## Sc-substituted polar orthorhombic HfO2 with Sc on 12.5% of cation sites and 3.12% of the O sites vacant to compensate it, (111) film with εxx = εyy = +2% in the film plane, one Hf28Sc4O62 SQS supercell, all polar units switched together via the tetragonal phase
GGA-PBEsol results
remark: not checked against measurements; the tetragonal structure is distorted
polarization switching barrier: 37.7 meV per formula unit
energy difference between the reversed and initial states at fixed dopant positions: 15.7 meV per formula unit
ferroelectric polarization Ps along c, half of the total reversal 2P_s: 42.4 μC/cm²

## wz-AlN with Y on 16.7% of all cation sites, ordered into alternate cation layers along c, stress-free Al40Y8N48 supercell, lowest-barrier unconstrained polarization reversal pathway found in 48 f.u.
r2SCAN meta-GGA results
remark: not checked against measurements
polarization switching barrier: 68.1 meV per formula unit

## polar orthorhombic (Pca21) HfO2 with Sn on 6.25% of the cation sites, (111) film at 0% biaxial strain, one quasi-random Hf30Sn2O64 cell, uniform polarization reversal with oxygen crossing the cation planes, through Pbcm
GGA-PBEsol results
remark: not checked against measurements
polarization switching barrier: 171.4 meV per formula unit
energy difference between the reversed and initial states at fixed dopant positions: 0.2 meV per formula unit
ferroelectric polarization Ps along c, half of the total reversal 2P_s: 69.2 μC/cm²

## wurtzite-structure GaN containing 12.5 at.% lithium and 25 at.% titanium relative to total cations, zero stress, single Ga30Ti12Li6N48 SQS, homogeneous polarization switching via the nonpolar h-BN-like phase
HSE06 on r2SCAN+rVV10 geometries results
remark: not checked against measurements
polarization switching barrier: 180.5 meV per formula unit

## Y-substituted polar orthorhombic HfO2 with Y on 6.25% of cation sites and 1.56% of the O sites vacant to compensate it, biaxially strained (0%) (111) film, single Hf30Y2O63 SQS, coherent polarization reversal, O-crossing path through Pbcm (cation planes traversed)
r2SCAN+rVV10 results
remark: not checked against measurements
polarization switching barrier: 165.1 meV per formula unit
energy difference between the reversed and initial states at fixed dopant positions: 3.1 meV per formula unit
ferroelectric polarization Ps along c, half of the total reversal 2P_s: 67.5 μC/cm²
out-of-plane spontaneous polarization: 39.2 μC/cm²

## polar orthorhombic (Pca21) Hf0.5Zr0.5O2 with C on 1.56% of the anion sites and compensating vacancies on 1.56% of the O sites, stress-free, one quasi-random Hf16Zr16CO62 cell, uniform polarization reversal with the polar and spacer layers swapping roles
HSE06 on r2SCAN+rVV10 geometries results
remark: not checked against measurements
polarization switching barrier: 45.0 meV per formula unit

## polar orthorhombic (Pca21) HfO2 with Ba on 3.12% of the cation sites and Nb on 6.25% of the cation sites, stress-free, one quasi-random Hf29Nb2BaO64 cell, uniform polarization reversal through the tetragonal structure
HSE06 on r2SCAN+rVV10 geometries results
remark: not checked against measurements
polarization switching barrier: 56.8 meV per formula unit

## wurtzite-structure GaN containing 16.7 at.% calcium and 16.7 at.% titanium relative to total cations, (0001) film, +2% biaxial strain, Ga32Ca8Ti8N48 SQS cell, homogeneous polarization switching via the h-BN-like structure
DFT-LDA results
remark: not checked against measurements
polarization switching barrier: 265.3 meV per formula unit
energy difference between the reversed and initial states at fixed dopant positions: 1.3 meV per formula unit
ferroelectric polarization Ps along c, half of the total reversal 2P_s: 113.4 μC/cm²